{"compound": "ZrP2S6", "space_group": "P4_2/m", "method": "r2SCAN", "percent change of axes for 1 percent of volume (a)": 0.45, "percent change of axes for 1 percent of volume (c)": 0.10}
{"compound": "D019 trititanium aluminide", "method": "r2SCAN", "percent change of axes for 1 percent of volume (a)": 0.35, "percent change of axes for 1 percent of volume (c)": 0.30}